First-principles data

- AgBa4F10 (R-3m): r2SCAN field gradient Vzz (Ag) 22.4 ×10²¹ V/m², field gradient's asymmetry (Ag) 0.00